At the DFT (LDA) level, an As substitutional on N (AsN) in ZnCN2 (zinc cyanamide) in C2 (substitution level 1/16) (remark: doubtful: it includes the strain energy of another functional's geometry) shows a substitutional energy of 3.10 eV.